Computed values

| Crystal | System | Method | Remark | Result |
|---|---|---|---|---|
| Si–Si bond-breaking reaction in H2O solution between the F⁻ anion and an edge SiHF-Si unit of the H-saturated Si10 cage representing a silicon (100) facet | 3 further explicit waters, etchant at 1 mol/L, associative path | PBE0-D3(BJ)/SMD//B3LYP-D4 | this method missed its lab check; no saddle was found, so a constrained structure stands in for it; in ωB97M-V/SMD it lies below a neighboring minimum, so is no barrier from that side | Gibbs energy of the first transition state relative to the separated reactants (Si-F forms, 25 °C) 37.4 kJ/mol |
| the aqueous cleavage of the Si-O bond of Si(OH)3-OH by H3PO4 with H3O⁺ | 3 further explicit waters, etchant at 1 mol/L, its parts already together, associative path | LC-ωPBE-D3(BJ)/SMD//B3LYP-D4 | this method missed its lab check; in ωB97M-V/SMD it lies below a neighboring minimum, so is no barrier from that side | Gibbs energy of the first transition state relative to the separated reactants (Si-O forms, 25 °C) 40.8 kJ/mol |
| the aqueous cleavage of the Ge-H bond of Ge(GeH3)2(SiH3)-H (a cluster model of SiGe) by OH⁻ | 3 further explicit waters, etchant at 1 mol/L, direct path with no adduct | r²SCAN-D4/SMD//B3LYP-D4 | this method missed its lab check; no saddle was found, so a constrained structure stands in for it | Gibbs energy of the first transition state relative to the separated reactants (Ge-O forms and Ge-H breaks, 25 °C) 123.1 kJ/mol |
| aqueous cleavage of the Si-O bond of Si(CH2Cl)(OH)2-OSiH3 (a cluster model of a low-k film or a silane's monolayer) by water | 3 further explicit waters, in pure water, associative path | LC-ωPBE-D3(BJ)/SMD//B3LYP-D4 | this method missed its lab check; in ωB97M-V/SMD it lies below a neighboring minimum, so is no barrier from that side | Gibbs energy of the first transition state relative to the separated reactants (Si-O forms and 2 H transfers, 25 °C) 88.2 kJ/mol; Gibbs energy of the second transition state relative to the separated reactants (H transfer, 25 °C) 82.7 kJ/mol; Gibbs energy of the third transition state relative to the separated reactants (Si-O breaks, 25 °C) 83.4 kJ/mol |